r2SCAN gives an O atom (bonded to 2 In and 2 Ga; 3.84 Å from the defect) at interstitial H (charge -1; as a hydroxyl; nearest metals Ga at 2.4 Å, Ga at 2.5 Å, Zn at 2.5 Å, Ga at 2.6 Å and In at 2.7 Å) in amorphous phase of InGaZnO$_{4}$ (3 K/ps quench) (remark: not checked against measurements; a learned potential made the glass; metals trap two of the electrons, and in HSE06 such forms are almost never as stable as charge +1; includes a lasting rearrangement of the glass; without the cell's charged background, about 0.2 eV higher per unit of positive charge; with the core hole its sign may differ) an initial-state O 1s binding-energy shift (relative to its element's mean in the defect-free film) of 0.16 eV and an initial-state O 1s binding-energy shift (relative to the same atom without the defect) of -0.15 eV.